Computed values

Task: estimate the r²SCAN+D3(BJ) result for the (010) surface of BeCdSe2 [Pmc21] (13.9 Å film).
Answer: γ_surf 0.59 J m⁻²

Task: estimate the r²SCAN+rVV10+SOC result for a tetragonal Hf₂RhZn(110) slab [P4/mmm, tetragonal] (4.6 Å thick) (remark: doubtful: it includes the strain energy of another functional's geometry).
Answer: γ_surf 2.05 J m⁻²

Q: What does PET-OMAD-S (machine-learned potential) give for the (100) surface of Mg2ZnN2 [I4/mmm] (4.7 Å film)?
A: The γ_surf is 1.78 J m⁻².

Q: What does r²SCAN+SOC give for a tetragonal ordered Hf₀.₆Ti₀.₄N(110) slab [I4/mmm, tetragonal] (8.8 Å thick)?
A: The γ_surf is 1.59 J m⁻².

Q: What does DFT (r2SCAN) give for the (110) surface of Ir3PtAl4 [P4/mmm] (8.2 Å film)?
A: The γ_surf is 2.17 J m⁻².

Task: estimate the hybrid DFT (HSE06) result for the (110) surface of Sc2HfPd3Ge3 [Amm2] (5.5 Å film) (remark: doubtful: it includes the strain energy of another functional's geometry).
Answer: γ_surf 1.89 J m⁻²

Task: estimate the HISS result for a tetragonal Y₃Rh₂Sn(101) slab [P4/mmm, tetragonal] (9.7 Å thick) (remark: doubtful: it includes the strain energy of another functional's geometry).
Answer: γ_surf 1.36 J m⁻²

Task: estimate the HSE03 result for a tetragonal ordered BeSe₀.₅Te₀.₅(110) slab [I4̄2d, tetragonal] (5.7 Å thick) (remark: doubtful: it includes the strain energy of another functional's geometry).
Answer: γ_surf 0.49 J m⁻²

Q: What does DFT (r2SCAN) give for a tetragonal Pt₄Pd₄Zn(100) slab [I4/mmm, tetragonal] (8.2 Å thick)?
A: The γ_surf is 2.04 J m⁻².

Task: estimate the vdW-DF-cx result for a tetragonal ordered CdS₀.₅Se₀.₅(110) slab [I4̄2d, tetragonal] (8.4 Å thick) (remark: doubtful: it includes the strain energy of another functional's geometry).
Answer: γ_surf 0.49 J m⁻²

Q: What does DFT (PBEsol) give for a tetragonal YVGe(100) slab [P4/nmm, tetragonal] (9.6 Å thick)?
A: The γ_surf is 1.76 J m⁻².

Q: What does MACE-MPA-0 (machine-learned potential) give for a tetragonal TaVW₄(110) slab [P4/mmm, tetragonal] (8.9 Å thick)?
A: The γ_surf is 3.04 J m⁻².

Q: What does SevenNet-0 (machine-learned potential) give for a tetragonal LaRhNiSnAs(100) slab [P4/nmm, tetragonal] (12.8 Å thick)?
A: The γ_surf is 0.71 J m⁻².

Task: estimate the hybrid DFT (HSE06) result for the (110) surface of RuZn4 [I4/m] (13.2 Å film) (remark: doubtful: it includes the strain energy of another functional's geometry).
Answer: γ_surf 0.96 J m⁻²

Q: What does TM give for a L21 MnCu₂Al(110) slab (8.3 Å thick) (remark: doubtful: it includes the strain energy of another functional's geometry)?
A: The γ_surf is 2.00 J m⁻².

Q: What does WC give for the (100) surface of BaMnFeAs2 [I-4m2] (7.9 Å film) (remark: doubtful: it includes the strain energy of another functional's geometry)?
A: The γ_surf is 0.97 J m⁻².

Task: estimate the hybrid DFT (HSE06) result for a hexagonal Ti₆PtGe₂(101̄0) slab [P6̄2m, hexagonal] (12.4 Å thick) (remark: doubtful: it includes the strain energy of another functional's geometry).
Answer: γ_surf 2.31 J m⁻²

Q: What does MACE-MPA-0 (machine-learned potential) give for a tetragonal WCo₂Al(110) slab [P4/mmm, tetragonal] (7.6 Å thick)?
A: The γ_surf is 2.51 J m⁻².

Q: What does DFT (PBEsol) give for an orthorhombic NbWMo₂(100) slab [Immm, orthorhombic] (11.1 Å thick)?
A: The γ_surf is 3.78 J m⁻².

Task: estimate the rev-vdW-DF2 result for a hexagonal ScZrIn(101̄0) slab [P6₃/mmc, hexagonal] (13.0 Å thick) (remark: doubtful: it includes the strain energy of another functional's geometry).
Answer: γ_surf 1.54 J m⁻²

Task: estimate the hybrid DFT (HSE06) result for an orthorhombic SrPd₅Bi₂(001) slab [Immm, orthorhombic] (17.2 Å thick) (remark: doubtful: it includes the strain energy of another functional's geometry).
Answer: γ_surf 0.95 J m⁻²

Q: What does hybrid DFT (HSE06) give for a hexagonal Pd₃In(0001) slab [P6₃/mmc, hexagonal] (20.4 Å thick) (remark: doubtful: it includes the strain energy of another functional's geometry)?
A: The γ_surf is 1.21 J m⁻².

Q: What does DFT (r2SCAN) give for a cubic ScZrNi₂(110) slab [Fm3̄m, cubic] (8.9 Å thick)?
A: The γ_surf is 1.42 J m⁻².

Task: estimate the DFT (PBEsol) result for a tetragonal LaPt₃Sb(100) slab [I4mm, tetragonal] (10.4 Å thick).
Answer: γ_surf 1.17 J m⁻²

Task: estimate the HSEsol result for a tetragonal NbMo(100) slab [P4/nmm, tetragonal] (6.8 Å thick) (remark: doubtful: it includes the strain energy of another functional's geometry).
Answer: γ_surf 3.14 J m⁻²

Task: estimate the DFT (PBEsol) result for a tetragonal RuCoNiAl(100) slab [I4̄m2, tetragonal] (3.6 Å thick).
Answer: γ_surf 2.42 J m⁻²

Q: What does hybrid DFT (HSE06) give for a tetragonal YMn₂Ge₂(100) slab [I4/mmm, tetragonal] (7.8 Å thick) (remark: doubtful: it includes the strain energy of another functional's geometry)?
A: The γ_surf is 1.53 J m⁻².

Q: What does LDA (VWN) give for the (101) surface of Sc3Zn2In [P4/mmm] (9.5 Å film) (remark: doubtful: it includes the strain energy of another functional's geometry)?
A: The γ_surf is 1.63 J m⁻².

Q: What does DFT (PBEsol) give for a tetragonal Fe₂CoPd₃(110) slab [P4/mmm, tetragonal] (5.6 Å thick)?
A: The γ_surf is 2.20 J m⁻².

Task: estimate the SevenNet-l3i5 (machine-learned potential) result for a monoclinic La₃Ag₂Al₄(110) slab [C2/m, monoclinic] (8.5 Å thick).
Answer: γ_surf 0.73 J m⁻²

Q: What does DFT (r2SCAN) give for a cubic VMnFeCo(110) slab [F4̄3m, cubic] (6.0 Å thick) (remark: doubtful)?
A: The γ_surf is 2.47 J m⁻².

Task: estimate the HSEsol+SOC result for the (100) surface of InAl4P4As [Imm2] (7.9 Å film) (remark: doubtful: it includes the strain energy of another functional's geometry).
Answer: γ_surf 0.92 J m⁻²